[DFT-r2SCAN] cubic Ti2Rh6B (space group Fm-3m), Ta_Ti defect, 1 in 8: electronic density of states near the Fermi level (within about 0.4 eV) = 0.517 states/eV per atom
[DFT-HSE06] La2Cu4Ga3Sn (space group P-4m2), neutral Cu-on-Ga antisite (4-fold site), 30-atom cell: electronic density of states near the Fermi level (within about 0.4 eV) = 0.434 states/eV per atom
[DFT-r2SCAN] hexagonal Ti5Ge3 (space group P6_3/mcm), Na_Ti defect (8-fold site), 1 in 20: electronic density of states near the Fermi level (within about 0.4 eV) = 0.693 states/eV per atom
[r2SCAN+D3(BJ)-ATM] tetragonal Pt3Al (space group I4/mcm), Ru_Al defect, 1 in 8: electronic density of states near the Fermi level (within about 0.4 eV) = 0.596 states/eV per atom, spin polarization near E_F = 7.79 %, M_tot per cell = 4.423 Bohr magnetons, maximum local spin moment = 2.358 Bohr magnetons
[SG4] cubic Pd2AgTe4 (space group Fd-3m), Bi_Ag defect, 1 in 8: electronic density of states near the Fermi level (within about 0.4 eV) = 0.554 states/eV per atom
[optB86b-vdW] Zn4Al3 (space group P63/m), neutral Zn vacancy (next to 3 Al and 9 Zn), 28-atom cell: electronic density of states near the Fermi level (within about 0.4 eV) = 0.351 states/eV per atom
[DFT-PBEsol] tetragonal ZrTi2Pt9 (space group P4/mmm), neutral v_Pt defect (site 3 of 4), 24-atom cell (remark: doubtful: the average over energy may be far from the value at the Fermi level itself, and can even change the other way): electronic density of states near the Fermi level (within about 0.4 eV) = 0.593 states/eV per atom
[SCAN] tetragonal La4Pt4MgIn (space group P4/m): electronic density of states near the Fermi level (within about 0.4 eV) = 0.633 states/eV per atom
[DFT (LDA)] hexagonal Zr3Ti3Sn2Si (space group P-62m): electronic density of states near the Fermi level (within about 0.4 eV) = 0.678 states/eV per atom
[r2SCAN+D3(BJ)] ZrTaS2Te2 (space group P3m1), Nb substituting for Ta, 1 in 4: electronic density of states near the Fermi level (within about 0.4 eV) = 0.461 states/eV per atom
[DFT-PBEsol] hexagonal Pd2Sn (space group P-62m), Pb_Sn defect (11-fold site), 16.7% Pb: electronic density of states near the Fermi level (within about 0.4 eV) = 0.301 states/eV per atom
[optB86b-vdW] monoclinic Ir2Pt6GeSi7 (space group Pm): electronic density of states near the Fermi level (within about 0.4 eV) = 0.218 states/eV per atom
[DFT-HSE06] Ba3LaSn2O9 (space group P-3m1), neutral Ba vacancy (site 1 of 2), 30-atom cell: electronic density of states near the Fermi level (within about 0.4 eV) = 0.660 states/eV per atom
[DFT-r2SCAN] cubic MgCu5 (space group F-43m), Pb_Mg defect, 1 in 4: electronic density of states near the Fermi level (within about 0.4 eV) = 0.329 states/eV per atom
[DFT (LDA)] Hf3TiV2Si4Ge2 (space group Pmm2): electronic density of states near the Fermi level (within about 0.4 eV) = 0.739 states/eV per atom
[DFT-r2SCAN] trigonal RhAuSn2 (space group P-3m1), Fe_Rh defect, 1 in 9: electronic density of states near the Fermi level (within about 0.4 eV) = 0.440 states/eV per atom, spin polarization near E_F = -1.09 %, maximum local spin moment = 2.607 Bohr magnetons
[DFT-PBEsol] ZrAuGe2 (space group C2/m): electronic density of states near the Fermi level (within about 0.4 eV) = 0.438 states/eV per atom
[DFT-HSE06] D022 TaAl3 (space group I4/mmm): electronic density of states near the Fermi level (within about 0.4 eV) = 0.126 states/eV per atom
[r2SCAN+SOC] tetragonal TaNbW4Mo2 (space group P-4m2): electronic density of states near the Fermi level (within about 0.4 eV) = 0.413 states/eV per atom
[DFT-r2SCAN] TiRhZn (space group P-3m1): electronic density of states near the Fermi level (within about 0.4 eV) = 0.528 states/eV per atom
[TM] Heusler MnFe2Si: electronic density of states near the Fermi level (within about 0.4 eV) = 0.750 states/eV per atom, spin polarization near E_F = 90.65 %, maximum local spin moment = 2.416 Bohr magnetons
[r2SCAN+SOC] TaSn3SSe7 (space group P3m1), Y substituting for Ta, 1 in 4: electronic density of states near the Fermi level (within about 0.4 eV) = 0.147 states/eV per atom
[DFT-r2SCAN] cubic LaRhSi (space group P2_13), Sn_Si defect, 1 in 8: electronic density of states near the Fermi level (within about 0.4 eV) = 0.423 states/eV per atom
[DFT-PBEsol] tetragonal Hf2Ti4In2C (space group I4/mmm), neutral Ti_Hf defect, 36-atom cell: electronic density of states near the Fermi level (within about 0.4 eV) = 1.054 states/eV per atom